First-principles data

Within DFT-r2SCAN, BiMg₃N (Pm3̄m) is found to have a n(Bi 6s) per atom summed over filled states of 1.8, a band center ε_6s − E_VBM of occupied Bi states of -11.05 eV, a n(Bi 6p) per atom summed over filled states of 5.0, a band center ε_6p − E_VBM of occupied Bi states of -2.45 eV, a n(N 2p) per atom summed over filled states of 5.0 and a band center ε_2p − E_VBM of occupied N states of -3.04 eV. W₂FeYO₈ (P1̄) was studied in r2SCAN+U, where its maximum spin moment within an atomic sphere equals 3.34 μ_B. Within DFT-r2SCAN, recoil-free γ-ray resonance absorption by antimony-121 in Sn₃Ni₄Sb₉ (Cm) is found to have a mean IS (vs. InSb) of -1.25 mm/s. RhCr₂TlO₈ (P3̄m1) was studied in r2SCAN shifted to the HSE06 gap, where its calculated E_onset − E_g equals 0.22 eV, its optical absorption edge at 10 μm⁻¹ (direct transitions only) equals 2.63 eV, its direct absorption coefficient at 589 nm equals 0.00 per μm and its η_max of an ideal 0.5 μm thick solar cell (direct transitions only) equals 9.2 %. PdAgCl₃ (C2/m) was studied in r2SCAN+rVV10 shifted to the HSE06 gap, where its calculated E_onset − E_g equals 0.20 eV, its optical absorption edge at 10 μm⁻¹ (direct transitions only) equals 2.65 eV, its direct absorption coefficient at 589 nm equals 0.22 per μm and its η_max of an ideal 0.5 μm thick solar cell (direct transitions only) equals 17.7 %. Within DFT-r2SCAN, Sn₄Ru₄Sr₃ (I4̄3m) is found to have a G of 39.0 GPa, a modulus of elasticity of 102 GPa, a Poisson ratio (ν) of 0.31, a density ρ of 7.09 g cm⁻³, a K of 89.6 GPa and an elastic anisotropy index Aᵁ of 0.03. Within r2SCAN+rVV10, BiNaRbCs (P3̄m1) is found to have a density of states effective mass for electrons of 0.13 mₑ, an electron effective density of states (Nc) at 300 K of 1.2e+18 cm^-3, an energy separation between the two lowest conduction bands of 1.55 eV, a valence-band hole effective mass of 2.4 mₑ, a hole DOS mass m_dh of 4.1 mₑ and a N_V (300 K) of 2.1e+20 cm^-3. Within DFT-r2SCAN, Co₄YCaGe₄ (P4/mmm) is found to have a N(E_F) of 0.39 per eV per atom. TlK₄Cl₅ (Immm) was studied in r2SCAN+rVV10, where its effective hole mass parallel to b equals 0.34 mₑ and its hole effective mass along a equals 19 mₑ. VSnAgO₅ (C2/c) was studied in DFT-r2SCAN, where its average Bader volume of Ag equals 19.0 Å3, its average Bader volume of Sn equals 9.8 Å3, its average Bader volume of V equals 7.5 Å3 and its average Bader volume of O equals 14.3 Å3. NiFeIrO6 (P-31c) was studied in r2SCAN+U, where its average Bader charge of Ni equals 1.45 e, its average Bader charge of Fe equals 1.93 e, its average Bader charge of Ir equals 2.33 e and its average Bader charge of O equals -0.95 e. Within r2SCAN+U, MnKAs₂O₇ (P1̄) is found to have an energy above the ground-state hull of 0.0 meV atom⁻¹ and a density ρ of 3.75 g cm⁻³. Within r2SCAN+rVV10, C₆H₆LaNO₈S (P1̄) is found to have a density of states effective mass for electrons of 8.9 mₑ, an electron effective density of states (Nc) at 300 K of 6.7e+20 cm^-3, an energy separation between the two lowest conduction bands of 0.09 eV, a valence-band hole effective mass of 12 mₑ, a hole DOS mass m_dh of 11 mₑ and a N_V (300 K) of 9.2e+20 cm^-3. CrK₂RbO₄ (Fmm2) was studied in r2SCAN+U shifted to the HSE06 gap, where its calculated E_onset − E_g equals 1.63 eV, its optical absorption edge at 10 μm⁻¹ (direct transitions only) equals 4.18 eV, its direct absorption coefficient at 589 nm equals 0.00 per μm and its η_max of an ideal 0.5 μm thick solar cell (direct transitions only) equals 0.2 %. Y3Mg3AgGa2 (P-62m) was studied in DFT-r2SCAN, where its 400–700 nm absorption cross section per volume of a sphere in water in the small-particle limit equals 19 μm²/μm³ and its 700–1350 nm absorption cross section per volume of a sphere in water in the small-particle limit equals 5.6 μm²/μm³. Within DFT-HSE06, AuNiSrP (P4/nmm) is found to have a calculated band-gap energy (incl. SOC) of 0.00 eV. Within r2SCAN+rVV10, IrSc₇Br₁₂ (R3̄) is found to have an average Bader volume of Sc of 11.4 Å3, an average Bader volume of Ir of 34.6 Å3 and an average Bader volume of Br of 35.1 Å3. In₄NiLa (Cmcm) was studied in DFT-r2SCAN, where its real part ε_1 of the complex permittivity for 633 nm light equals -7.0 and its imaginary permittivity ε″ at 633 nm equals 23. AlSr₂Ge₃ (Pnma) was studied in DFT-r2SCAN, where its d_NN(Ge–Ge) equals 2.49 angstrom, its nearest-neighbour Al–Ge distance equals 2.58 angstrom and its nearest-neighbour Sr–Ge distance equals 3.12 angstrom. AlC₃N₃Cl₆ (P1̄) was studied in r2SCAN+rVV10, where its nearest-neighbour C–N distance equals 1.31 angstrom, its nearest-neighbour C–Cl distance equals 1.68 angstrom, its nearest-neighbour Al–N distance equals 2.01 angstrom and its nearest-neighbour Al–Cl distance equals 2.11 angstrom. Au₃Cu₄ (Immm) was studied in DFT-r2SCAN, where its d_NN(Cu–Cu) equals 2.58 angstrom and its nearest-neighbour Cu–Au distance equals 2.65 angstrom. HfVSi (Pnma) was studied in DFT-r2SCAN, where its average Bader charge of Hf equals 1.36 e, its average Bader charge of V equals 0.50 e and its average Bader charge of Si equals -1.86 e. Within DFT-r2SCAN, PdPtAgIn (Pmmm) is found to have a G of 56.0 GPa, a modulus of elasticity of 150 GPa, a Poisson ratio (ν) of 0.34, a density ρ of 13.1 g cm⁻³, a K of 154 GPa and an elastic anisotropy index Aᵁ of 0.49. RhNi₂Ag₂O₆ (C2/m) was studied in r2SCAN+U, where its elastic constant C46 equals -0.6 GPa. SnCrF₅ (Immm) was studied in r2SCAN+U, where its total magnetic moment per atom equals 0.00 μB per atom. Ga₂BeTe₄ (I4̄) was studied in r2SCAN+rVV10, where its nearest-neighbour Be–Te distance equals 2.47 angstrom and its nearest-neighbour Ga–Te distance equals 2.63 angstrom. FeV₁₂Ge₃ (Pmmm) was studied in DFT-r2SCAN, where its plasma frequency ω_p equals 2.41 eV, its Fermi velocity v_F (rms) equals 1.69 ×10⁵ m/s, its product of electrical resistivity ρ and carrier mean free path λ equals 16.0 ×10⁻¹⁶ Ω m², its ω_p,min equals 2.23 eV, its max. plasma freq. equals 2.51 eV and its product of resistivity and electron mean free path along the most favourable axis equals 14.9 ×10⁻¹⁶ Ω m². Within DFT-r2SCAN, NbCuTe₂ (P2₁/m) is found to have a Cu 3d partial density of states at the Fermi level per eV per Cu atom of 0.11, a Nb 4d partial density of states at the Fermi level per eV per Nb atom of 0.71, a Te 5s partial density of states at the Fermi level per eV per Te atom of 0.009 and a Te 5p partial density of states at the Fermi level per eV per Te atom of 0.23. Within DFT-r2SCAN, Eu2ZnGa (Fm-3m) is found to have a nearest-neighbour Eu–Ga distance of 3.23 angstrom and a nearest-neighbour Eu–Zn distance of 3.23 angstrom. ErKS₂ (R3̄m) was studied in r2SCAN+rVV10, where its nearest-neighbour Er–S distance equals 2.73 angstrom and its nearest-neighbour K–S distance equals 3.15 angstrom. Within DFT-r2SCAN, K₂Cs (P6₃/mmc) is found to have an elastic constant C11 of 4.6 GPa, an elastic constant C12 of 1.9 GPa, an elastic constant C13 of 1.7 GPa, an elastic constant C33 of 4.7 GPa and an elastic constant C44 of 1.1 GPa. Within r2SCAN + spin-orbit coupling, Cd₂Rb₃CsGe₂ (Pm) is found to have a magnitude of the valence-band spin splitting of 1 meV, a SOC-induced conduction-band spin splitting of 0.00 meV and a conduction-band spin-splitting coefficient α of 0.14 eV Å.